Calculated properties

## beta-N4Si3 (#176), point defect Sb_N, charge +1, spin 1/2, on the N site with 3 Si at a mean 1.74 Å, about Cs symmetry, nucleus: Si with 4 N at 1.70 to 1.84 Å, 4.99 Å from the atom with the most spin
PBEsol on HSE06 geometries results
remark: this charge is never the stable one; the isotropic part lacks core polarization
²⁹Si isotropic hyperfine coupling constant: -13.3 MHz
anisotropic part b of the silicon-29 hyperfine interaction (where A∥ = a + 2b): -0.95 MHz

## 3C-CSi (#216), point defect B_Si, 3C polytype, charge 0, spin 1/2, about C3v symmetry, nucleus: Si with 4 C at 1.89 Å, 4.65 Å from the atom with the most spin, mean of 3 alike
PBEsol on HSE06 geometries results
remark: the isotropic part lacks core polarization
²⁹Si isotropic hyperfine coupling constant: -1.45 MHz
anisotropic part b of the silicon-29 hyperfine interaction (where A∥ = a + 2b): -0.97 MHz